Simulation summary

formula; space group; case; method; remark; result
β-silicon nitride; -; antisite Si on the N sublattice neighboring an O-on-N substitution (Si_N–O_N); HSE06; "some electrons of O_N–Si_N(-4) may be the host's own; O_N–Si_N(-4) may not be converged; the host may rearrange around O_N(-3); some electrons of O_N(-3) may be the host's own"; pairing energy (n-type limit, EF = Ec, positive means attraction) 0.10 eV
LaV3O9; P21/m; O vacancy, site 2e at 0.07 0.25 0.35; r2SCAN with HSE06 band edges; further charges may be stable; "ZPL (h⁺ capture at q = +1) 2.49 eV; relaxation energy for hole capture in charge state +1 1.06 eV; ⟨ħω⟩ (h⁺ capture, initial q = +1) 65 meV; lower bound on the Huang–Rhys factor S for hole capture in charge state +1 16.5; classical hole capture barrier (q = +1) 0.48 eV; emission peak energy for radiative hole capture in charge state +1 1.42 eV"